Formula & Symmetry & Theory & Remark & Bulk over shear modulus & Longitudinal sound speed [km/s] & Transverse sound speed [km/s] & Mean sound speed [km/s] & Debye temperature [K] & Minimum lattice thermal conductivity [W/(m K)] \\
\hline
La$_3$Pd$_2$Zn$_2$Si$_4$ & No. 71 & r²SCAN & metallic, and in good metals electrons carry most of the heat & 2.11 & 4.94 & 2.66 & 2.97 & 322 & 0.76 \\
Ba$_2$ZnGaN & No. 11 & r2SCAN+rVV10 & metallic, and in good metals electrons carry most of the heat & 2.44 & 3.36 & 1.73 & 1.94 & 192 & 0.42 \\